{"formula": "Al2Ti", "sg": "Cmmm, #65", "case": "Ag substituting for Ti, doped with 12.5% silver", "xc": "r2SCAN+D3(BJ)-ATM", "mean density of states in a window of roughly ±0.4 eV centred on E_F [states/eV per atom]": 0.427}
{"formula": "In5La6Zn", "sg": "Cmmm, #65", "case": "(100) facet, t_film = 8.2 Å", "xc": "r²SCAN", "remark": "doubtful: it includes the strain energy of another functional's geometry", "surface energy [J m-2]": 0.86}
{"formula": "Au2IrSc", "sg": "P4/mmm, #123", "case": "neutral Sc vacancy defect, cell size N_atoms = 32", "xc": "PBEsol", "mean density of states in a window of roughly ±0.4 eV centred on E_F [states/eV per atom]": 0.352}
{"formula": "Ta3VN4", "sg": "P-6m2", "xc": "SG4", "bulk modulus K [GPa]": 357}